Compound; Space group; Theory; Result
N4Sn2Zr; R3m, #160; PET-OMAD-S+D3(BJ) (machine-learned potential); "G_VRH 65.42 GPa; E_Hill 176.1 GPa; elastic stiffness coefficient c11 287.5 GPa; elastic stiffness coefficient c12 159.6 GPa; elastic stiffness coefficient c13 131.3 GPa; elastic stiffness coefficient c33 296.3 GPa"
O3SiSr; P2_12_12_1, #19; rigid-ion Morse (force field); "G_VRH 22.81 GPa; E_Hill 57.59 GPa; νH 0.262; polycrystalline longitudinal sound velocity 4.406 km/s; S-wave velocity of the polycrystalline material 2.501 km/s; θD from the mean sound velocity 336.4 K"
AsPtTe; Pmn2_1, #31; MACE-MPA-0 (machine-learned potential); "G_VRH 40.36 GPa; E_Hill 106.4 GPa; νH 0.319; polycrystalline longitudinal sound velocity 3.937 km/s; S-wave velocity of the polycrystalline material 2.032 km/s; θD from the mean sound velocity 239.9 K"
CsLaLuF7; Amm2; DFT-PBEsol; "G_VRH 20.19 GPa; E_Hill 53.83 GPa; νH 0.333; polycrystalline longitudinal sound velocity 3.949 km/s; S-wave velocity of the polycrystalline material 1.977 km/s"
AlAs2In4Sb3; Imm2, #44; DFT-PBEsol; "G_VRH 23.79 GPa; E_Hill 61.51 GPa; νH 0.293; calculated Vickers hardness (empirical relation) 3.592 GPa; polycrystalline longitudinal sound velocity 3.874 km/s; S-wave velocity of the polycrystalline material 2.098 km/s"
Au2Y2Zn; Cmmm, #65; PET-MAD-S 1.6 (machine-learned potential); "G_VRH 29.86 GPa; E_Hill 79.44 GPa; νH 0.330; polycrystalline longitudinal sound velocity 3.533 km/s; S-wave velocity of the polycrystalline material 1.780 km/s; θD from the mean sound velocity 210.6 K"
Ga5In3Sb8; P3m1; MACE-MPA-0 (machine-learned potential); "G_VRH 22.60 GPa; E_Hill 58.15 GPa; elastic stiffness coefficient c11 76.24 GPa; elastic stiffness coefficient c12 33.92 GPa; elastic stiffness coefficient c13 24.71 GPa; elastic stiffness coefficient c33 89.76 GPa"
HfMoTaW; Pm, #6; PET-OMat-S (machine-learned potential); "G_VRH 54.93 GPa; E_Hill 150.2 GPa; νH 0.368; polycrystalline longitudinal sound velocity 4.186 km/s; S-wave velocity of the polycrystalline material 1.915 km/s; θD from the mean sound velocity 246.5 K"
AuGaS2; I-42m; SevenNet-l3i5 (machine-learned potential); "G_VRH 8.25 GPa; E_Hill 22.31 GPa; elastic stiffness coefficient c11 47.12 GPa; elastic stiffness coefficient c12 31.87 GPa; elastic stiffness coefficient c13 11.69 GPa; elastic stiffness coefficient c33 32.82 GPa"
Hf2PtTi3; R-3m, #166; PET-OMAD-S (machine-learned potential); "G_VRH 36.28 GPa; E_Hill 98.59 GPa; elastic stiffness coefficient c11 143.1 GPa; elastic stiffness coefficient c12 80.59 GPa; elastic stiffness coefficient c13 113.7 GPa; elastic stiffness coefficient c33 184.1 GPa"
AgNi2Ru; R-3m, #166; PET-OMat-S (machine-learned potential); "G_VRH 74.82 GPa; E_Hill 196.3 GPa; elastic stiffness coefficient c11 321.7 GPa; elastic stiffness coefficient c12 135.5 GPa; elastic stiffness coefficient c13 94.10 GPa; elastic stiffness coefficient c33 283.3 GPa"
Al3Rh4Ti; P4/mmm, #123; PET-OMat-S (machine-learned potential); "G_VRH 72.86 GPa; E_Hill 193.7 GPa; elastic stiffness coefficient c11 294.2 GPa; elastic stiffness coefficient c12 106.8 GPa; elastic stiffness coefficient c13 170.2 GPa; elastic stiffness coefficient c33 216.8 GPa"
HfTiHg; P4/nmm; PET-OMAD-S (machine-learned potential); "G_VRH 23.12 GPa; E_Hill 64.74 GPa; elastic stiffness coefficient c11 118.0 GPa; elastic stiffness coefficient c12 115.6 GPa; elastic stiffness coefficient c13 88.03 GPa; elastic stiffness coefficient c33 152.1 GPa"
BaCa2O3; Immm; rigid-ion Morse (force field); "G_VRH 34.79 GPa; E_Hill 90.57 GPa; νH 0.302; polycrystalline longitudinal sound velocity 5.316 km/s; S-wave velocity of the polycrystalline material 2.833 km/s; θD from the mean sound velocity 366.9 K"
AsCsGe; P3m1, #156; PBEsol+D3; "G_VRH 19.67 GPa; E_Hill 49.77 GPa; elastic stiffness coefficient c11 66.34 GPa; elastic stiffness coefficient c12 19.67 GPa; elastic stiffness coefficient c13 22.64 GPa"
BaCdOSe; P6_3mc, #186; SevenNet-0 (machine-learned potential); "G_VRH 17.52 GPa; E_Hill 46.86 GPa; elastic stiffness coefficient c11 76.84 GPa; elastic stiffness coefficient c12 39.95 GPa; elastic stiffness coefficient c13 35.55 GPa; elastic stiffness coefficient c33 60.51 GPa"
V3Ta2NbC6; P-3m1; PET-OMAD-S (machine-learned potential); "G_VRH 164.7 GPa; E_Hill 416.1 GPa; elastic stiffness coefficient c11 505.8 GPa; elastic stiffness coefficient c12 173.2 GPa; elastic stiffness coefficient c13 203.4 GPa; elastic stiffness coefficient c33 462.4 GPa"
Al2GaInSb4; P-4m2, #115; PET-MAD-S 1.6 (machine-learned potential); "G_VRH 24.75 GPa; E_Hill 63.36 GPa; elastic stiffness coefficient c11 86.49 GPa; elastic stiffness coefficient c12 20.80 GPa; elastic stiffness coefficient c13 36.86 GPa; elastic stiffness coefficient c33 70.28 GPa"
ordered Mg0.8Hg0.2S; R3m, #160; PET-MAD-S 1.6 (machine-learned potential); "G_VRH 18.97 GPa; E_Hill 51.26 GPa; elastic stiffness coefficient c11 88.40 GPa; elastic stiffness coefficient c12 44.89 GPa; elastic stiffness coefficient c13 38.24 GPa; elastic stiffness coefficient c33 96.36 GPa"
BrFr2I5Rb4; C2/m, #12; DFT-PBEsol; "G_VRH 5.06 GPa; E_Hill 13.12 GPa; maximum zone-centre phonon frequency ω_max of the modelled cell 90.24 cm-1; ΔE_mix vs. P-3m1 FrRb2Br3 and P-3m1 FrRb2I3 3.880 meV atom⁻¹; νH 0.298; polycrystalline longitudinal sound velocity 2.058 km/s"
K2O4RbRe; I-4, #82; SevenNet-0 (machine-learned potential); "G_VRH 9.60 GPa; E_Hill 26.22 GPa; elastic stiffness coefficient c11 68.27 GPa; elastic stiffness coefficient c12 32.04 GPa; elastic stiffness coefficient c13 26.78 GPa; elastic stiffness coefficient c33 27.76 GPa"
CaS2Sn; P4/mmm, #123; PET-MAD-S 1.6 (machine-learned potential); "G_VRH 30.07 GPa; E_Hill 76.90 GPa; elastic stiffness coefficient c11 98.41 GPa; elastic stiffness coefficient c12 52.26 GPa; elastic stiffness coefficient c13 23.15 GPa; elastic stiffness coefficient c33 126.7 GPa"
CaMg2As2; P-3m1; DFT-PBEsol; "G_VRH 38.08 GPa; E_Hill 92.30 GPa; elastic stiffness coefficient c11 107.7 GPa; elastic stiffness coefficient c12 35.68 GPa; elastic stiffness coefficient c13 27.34 GPa"
CrCs2F5; P4/mmm, #123; MACE-MPA-0+D3(BJ) (machine-learned potential); "G_VRH 10.53 GPa; E_Hill 27.23 GPa; maximum zone-centre phonon frequency ω_max of the modelled cell 502.4 cm-1; νH 0.293; polycrystalline longitudinal sound velocity 3.104 km/s; S-wave velocity of the polycrystalline material 1.680 km/s"
ScInS2; R-3m; MACE-MPA-0 (machine-learned potential); "G_VRH 22.72 GPa; E_Hill 56.89 GPa; elastic stiffness coefficient c11 75.74 GPa; elastic stiffness coefficient c12 18.13 GPa; elastic stiffness coefficient c13 18.35 GPa; elastic stiffness coefficient c33 83.31 GPa"
CuP2Y; I-4m2, #119; PET-OMat-S (machine-learned potential); "G_VRH 61.66 GPa; E_Hill 152.9 GPa; elastic stiffness coefficient c11 185.2 GPa; elastic stiffness coefficient c12 66.60 GPa; elastic stiffness coefficient c13 51.68 GPa; elastic stiffness coefficient c33 172.6 GPa"
BiIn2SbTe4; P2/m, #10; DFT-PBEsol; "G_VRH 23.77 GPa; E_Hill 58.84 GPa; νH 0.238; polycrystalline longitudinal sound velocity 3.128 km/s; S-wave velocity of the polycrystalline material 1.835 km/s; θD from the mean sound velocity 191.8 K"
Hf4CN3; Pmmm; PET-OMat-S (machine-learned potential); "G_VRH 153.5 GPa; E_Hill 382.6 GPa; νH 0.246; polycrystalline longitudinal sound velocity 5.831 km/s; S-wave velocity of the polycrystalline material 3.384 km/s; θD from the mean sound velocity 489.8 K"
CGaTi2; R-3m, #166; PET-MAD-S 1.6 (machine-learned potential); "G_VRH 99.01 GPa; E_Hill 240.0 GPa; elastic stiffness coefficient c11 279.4 GPa; elastic stiffness coefficient c12 69.24 GPa; elastic stiffness coefficient c13 62.80 GPa; elastic stiffness coefficient c33 303.1 GPa"
ordered YTe0.5S0.5; R3m, #160; PET-MAD-S 1.6 (machine-learned potential); "G_VRH 44.46 GPa; E_Hill 110.8 GPa; elastic stiffness coefficient c11 119.2 GPa; elastic stiffness coefficient c12 36.56 GPa; elastic stiffness coefficient c13 54.43 GPa; elastic stiffness coefficient c33 128.1 GPa"
InGa4Al3N8; R3m; PET-OMat-S (machine-learned potential); "G_VRH 102.0 GPa; E_Hill 254.1 GPa; elastic stiffness coefficient c11 323.9 GPa; elastic stiffness coefficient c12 94.07 GPa; elastic stiffness coefficient c13 71.99 GPa; elastic stiffness coefficient c33 371.8 GPa"
TlAlSSe; Pm; vdW-DF2; "G_VRH 9.26 GPa; E_Hill 24.39 GPa; νH 0.317"